Calculated properties

r2SCAN meta-GGA predicts that Bi on C's site in Si2CN4 [Aea2] has a shortest Bi–N bond length, q = 0 of 2.05 Å, a displacement of Bi from the lattice site in charge state 0 of 1.20 Å, a shortest Bi–N bond length, q = -1 of 2.03 Å, a displacement of Bi from the lattice site in charge state -1 of 1.08 Å, a shortest Bi–N bond length, q = -2 of 2.09 Å and a displacement of Bi from the lattice site in charge state -2 of 1.33 Å.

PBEsol on r2SCAN geometries predicts that Li_Re at the (0001) I2 stacking fault in hexagonal Re (rhenium) [#194] (remark: not checked against measurements) has a segregation energy at the site closest to the fault plane (negative = bound) of 0.004 eV and a segregation energy at the lowest-energy site near the fault (negative = bound) of -0.046 eV.